## monoclinic HfO₂, vacancy-Sn pair (V_O–Sn_Hf), on the O site with 3 Hf neighbours at a mean 2.08 Å, net spin 1 μB at charge +1 and 0 μB at charge 0
HISS results
remark: one charge is never the lowest (negative U); the host also self-traps holes; such barriers missed their lab check, and real ones can be far lower
classical activation energy for hole capture at charge 0, from the CC diagram: 0.82 eV
hole capture barrier from Marcus theory (initial charge state 0): 0.61 eV

## β-Si₃N₄, Si-site Ta, net spin 1 μB at charge 0 and 0 μB at charge -1
hybrid DFT (HSE06) results
remark: the spin is unsure; a lower electronic state was found; from an extrapolated curve; such barriers missed their lab check, and real ones can be far lower
classical activation energy for hole capture at charge -1, from the CC diagram: 1.99 eV